{"compound": "Sb2Te5", "space_group": "C2/m", "method": "HSE06+D3(BJ)", "heat of formation [eV/atom]": 0.06}
{"compound": "HfMn2Pt9", "space_group": "P4/mmm", "method": "PET-OMat-S (machine-learned potential)", "polycrystalline shear modulus in the Voigt-Reuss-Hill approximation [GPa]": 79.27, "Hill-averaged Young's modulus [GPa]": 209.2, "elastic constant C11 [GPa]": 264.8, "elastic constant C12 [GPa]": 161.7, "elastic constant C13 [GPa]": 157.5, "elastic constant C33 [GPa]": 255.8}
{"compound": "Hf2Se3Te", "space_group": "P3m1", "system": "antimony replacing tellurium (site 1 of 2), 1 of 8 replaced", "method": "r2SCAN+D3(BJ)", "substitutional energy [eV]": 1.53}
{"compound": "AgCo2NiF8", "system": "(010) slab, thickness ≈ 10 Å, indices referred to the ordered cell, Cl substituted for the outermost F", "method": "r2SCAN", "calculated E_gap [eV]": 0.00}
{"compound": "Pb4MgSeS4", "space_group": "I4/m", "method": "PET-MAD-S 1.6 (machine-learned potential)", "polycrystalline shear modulus in the Voigt-Reuss-Hill approximation [GPa]": 22.17, "Hill-averaged Young's modulus [GPa]": 57.67, "maximum zone-centre phonon frequency ω_max of the modelled cell [cm^-1]": 229.5, "enthalpy of mixing ΔH_mix from the I4 end members Pb4MgS5 and Pb4MgSe5 [meV atom⁻¹]": 2.291, "Poisson's ratio νH in the Hill approximation": 0.301, "speed of sound (longitudinal, polycrystalline) [km/s]": 3.369}
{"compound": "tetragonal PbTiO3", "space_group": "P4mm", "system": "C substituting for O (1-fold site), 1 in 18", "method": "PBEsol", "substitutional energy [eV]": 8.11}
{"compound": "Sc6Bi3SbTe2", "space_group": "C2", "method": "SOGGA", "remark": "doubtful: it includes the strain energy of another functional's geometry", "heat of formation [eV/atom]": -0.91}
{"compound": "RbAuSeS2", "space_group": "C2/c", "system": "(001) surface plane, 13.7 Å thick layer", "method": "LDA", "electron affinity (EA) [eV]": 3.31}